- diplatinum silicide (Pt₂Si) (I4/mmm), freestanding 1.89-nm-thick (001)-oriented thin film, conduction along [010] at 300 K, 13 layers of atoms, each face ending in silicon: PBEsol + non-self-consistent spin-orbit coupling on rescaled r2SCAN geometries (remark: not checked against measurements) ballistic conductance per width 10.2 G₀/nm, ballistic conductance per cross-sectional area 0.419 ×10¹⁵ S/m², ratio to the bulk's ballistic conductance per area 0.873, ratio to the bulk's conductivity (at the same constant relaxation time) 0.495
- molybdenum disilicide (MoSi₂) (I4/mmm), freestanding 1.19-nm-thick (101)-oriented thin film, 12-atomic-layer slab, both surfaces Si-terminated, unrelaxed spacing of 0.99 Å to the subsurface Mo layer, ordered N adlayer (7.4 atoms/nm²) on the top surface, T = 300 K, transport along [010]: DFT-r2SCAN (remark: not checked against measurements; partly reconstructed from the ideal cut) ballistic conductance per width (Fermi level shifted by -0.2 eV) 7.66 G₀/nm, ballistic conductance per width (Fermi level shifted by -0.1 eV) 5.91 G₀/nm, ballistic conductance per width (Fermi level shifted by +0.1 eV) 5.07 G₀/nm, ballistic conductance per width (Fermi level shifted by +0.2 eV) 4.33 G₀/nm